Compound & System & Functional & Remark & Core-level C 1s binding-energy shift (relative to C bonded to H, O and C in gaseous benzaldehyde) [eV] & Initial-state part of the C 1s shift (relative to C bonded to H, O and C in gaseous benzaldehyde) [eV] & Final-state (screening) part of the C 1s shift (relative to C bonded to H, O and C in gaseous benzaldehyde) [eV] \\
\hline
a-SiO₂ with CH₃ bonded to surface Si at 4.1 groups/nm² & C atom (in a molecule with no bond to the surface; bonded to H, O and C) of intact adsorbed benzaldehyde, surface coverage 0.69 nm⁻² & r2SCAN ΔSCF on r2SCAN+rVV10 geometries & not checked against measurements; one small patch, and a learned potential made the glass; at best metastable, as a reacted form is lower & -1.21 & -0.22 & -0.99 \\